{"compound": "Zr2HfSiC4", "space_group": "P3m1, #156", "system": "(11-20)-plane biaxial strain: -0.75%", "method": "r2SCAN", "calculated energy band gap [eV]": 0.94}
{"compound": "TeS2", "space_group": "C2", "method": "M05-2X", "calculated energy band gap [eV]": 4.34}
{"compound": "Pb5S4Te", "space_group": "R-3m", "system": "+1% biaxial strain in the (11-20) plane", "method": "r2SCAN", "volume per atom [Å3/atom]": 28.5}
{"compound": "MgCaSb", "space_group": "I4/mmm, #139", "method": "PBEsol", "mean density of states in a window of roughly ±0.2 eV centred on EF [states/eV per atom]": 0.256, "VRH shear modulus G [GPa]": 30.57, "Young's modulus E in the Hill approximation [GPa]": 75.08, "stiffness matrix element C11 [GPa]": 85.32, "stiffness matrix element C12 [GPa]": 38.54, "stiffness matrix element C13 [GPa]": 17.20}
{"compound": "La2AuZnSi2", "space_group": "P-6m2", "method": "HSE06", "ΔHf [eV/atom]": -0.80}
{"compound": "Zr3Ge3N8", "space_group": "R-3m", "method": "r2SCAN", "frequency of the lowest Γ-point optical mode (negative values denote imaginary frequencies) [cm-1]": 102.1, "mean κ_lat (T = 300 K) [W m⁻¹ K⁻¹]": 5.962, "in-plane (⊥ c) lattice thermal conductivity at 300 K [W m⁻¹ K⁻¹]": 5.087, "κL along the c axis at 300 K [W m⁻¹ K⁻¹]": 7.710, "κl,avg (300 K, no isotope scattering) [W m⁻¹ K⁻¹]": 6.002}
{"compound": "AlGa2P2As", "space_group": "P3m1, #156", "method": "MS0", "volume per atom [Å3/atom]": 21.2}
{"compound": "Ag2Hf", "space_group": "P4/nmm, #129", "method": "optB88-vdW", "volume per atom [Å3/atom]": 19.1}
{"compound": "InRhIrTa", "space_group": "I-4m2, #119", "system": "same cell size and shape as ZrIrRhIn", "method": "HSE12s", "calculated energy band gap [eV]": 0.00}
{"compound": "SnGe", "space_group": "P-6m2, #187", "method": "HSE06", "remark": "without LO-TO splitting", "highest-frequency Γ mode without LO–TO splitting [cm-1]": 260}
{"compound": "ZrTeHBr", "space_group": "R3m", "method": "BEEF-vdW", "frequency of the lowest Γ-point optical mode (negative values denote imaginary frequencies) [cm-1]": 99.57}
{"compound": "Sr2CuInO3Te", "space_group": "P4/nmm", "method": "r2SCAN+D3(BJ)", "remark": "doubtful: it includes the strain energy of another functional's geometry", "ΔHf [eV/atom]": -2.02}